DFT results

1. bixbyite indium oxide in Ia-3, Cd-for-In substitution (Cd_In), charge 0, spin 1/2, on the In site with 6 O at a mean 2.19 Å, about C2 symmetry, nucleus: In with 6 O at 2.13 to 2.23 Å, 2.22 Å from the atom with the most spin, mean of 2 alike: DD-PBE0 on HSE06 geometries CQ(¹¹⁵In) 124 MHz, net spin within the atom's Voronoi cell -0.002 electrons